Simulation summary

formula & space group & method & nearest-neighbour In–P distance [Å] \\
\hline
indium phosphide & P4_2/mnm & r²SCAN+rVV10 & 2.53 \\